Simulation summary

crystal; system; method; remark; result
(CH3)3CNH* dissociation to (CH3)3CN* + H* at the (110) surface of molybdenum; -; harmonic transition-state theory on r2SCAN+rVV10//rev-vdW-DF2; the same calculation in rev-vdW-DF2 missed its lab check on barriers; "base-10 logarithm of the forward reaction rate constant in s⁻¹ at 200 °C 11.5; base-10 logarithm of the forward reaction rate constant in s⁻¹ at 300 °C 11.9; base-10 logarithm of the forward reaction rate constant in s⁻¹ at 400 °C 12.1; log10 of the reverse rate constant in s⁻¹ at 300 °C, per site at unit coverages -0.2"
reaction Ru(chd)(CO)2* → Ru(chd)(CO)* + CO* on Ru(10-11); chd: 1,3-cyclohexadiene; harmonic transition-state theory on rev-vdW-DF2; "this method missed its lab check on barriers; no saddle was found on the path"; "base-10 logarithm of the forward reaction rate constant in s⁻¹ at 200 °C 11.9; base-10 logarithm of the forward reaction rate constant in s⁻¹ at 300 °C 12.4; base-10 logarithm of the forward reaction rate constant in s⁻¹ at 400 °C 12.7; log10 of the reverse rate constant in s⁻¹ at 300 °C, per site at unit coverages 5.7"
N2H4* → 2 NH2* on NH-precovered Rh(111) (7.9 NH/nm²); 1.01 nm² cell; harmonic transition-state theory on rev-vdW-DF2; "this method missed its lab check on clean surfaces' barriers; the layer rearranges into a higher form than its reference, and a lower one may exist; the barrier may be too high, as the path starts above the reactants' lowest state"; "base-10 logarithm of the forward reaction rate constant in s⁻¹ at 200 °C 5.0; base-10 logarithm of the forward reaction rate constant in s⁻¹ at 300 °C 6.3; base-10 logarithm of the forward reaction rate constant in s⁻¹ at 400 °C 7.2; log10 of the reverse rate constant in s⁻¹ at 300 °C, per site at unit coverages 3.9"
the reaction CH2OH* → CHOH* + H* on Ir(211); -; harmonic transition-state theory on RPBE//rev-vdW-DF2; no saddle, as the path falls straight to the products; "base-10 logarithm of the forward reaction rate constant in s⁻¹ at 200 °C 12.4; base-10 logarithm of the forward reaction rate constant in s⁻¹ at 300 °C 12.5; base-10 logarithm of the forward reaction rate constant in s⁻¹ at 400 °C 12.5; log10 of the reverse rate constant in s⁻¹ at 300 °C, per site at unit coverages 6.1"
elementary step HCO* + * → CH* + O* on RuAl(100) with Al termination; -; harmonic transition-state theory on rev-vdW-DF2; this method missed its lab check on barriers; "base-10 logarithm of the forward reaction rate constant in s⁻¹ at 200 °C 8.6; base-10 logarithm of the forward reaction rate constant in s⁻¹ at 300 °C 9.5; base-10 logarithm of the forward reaction rate constant in s⁻¹ at 400 °C 10.0; log10 of the reverse rate constant in s⁻¹ at 300 °C, per site at unit coverages 3.7"
Ti(NH2)(HF)F2* formation from Ti(NH3)F3* on N/Ti-terminated TiN(100); -; harmonic transition-state theory on rev-vdW-DF2; "this method missed its lab check on barriers; no saddle, and the path may rise further"; "base-10 logarithm of the forward reaction rate constant in s⁻¹ at 200 °C -2.6; base-10 logarithm of the forward reaction rate constant in s⁻¹ at 300 °C 0.1; base-10 logarithm of the forward reaction rate constant in s⁻¹ at 400 °C 1.9; log10 k_b(300 °C) in s⁻¹, backward reaction 11.6"
the reaction W((CH3)3CN)2(N(CH3)2)2* → W((CH3)3CN)2(CH3NCH2)(N(CH3)2)* + H* on W(110); -; harmonic transition-state theory on rev-vdW-DF2; this method missed its lab check on barriers; "base-10 logarithm of the forward reaction rate constant in s⁻¹ at 200 °C 8.3; base-10 logarithm of the forward reaction rate constant in s⁻¹ at 300 °C 9.1; base-10 logarithm of the forward reaction rate constant in s⁻¹ at 400 °C 9.7; log10 of the reverse rate constant in s⁻¹ at 300 °C, per site at unit coverages -1.8; log10 γ at 300 °C, γ = reaction probability per gas-surface collision 0.0"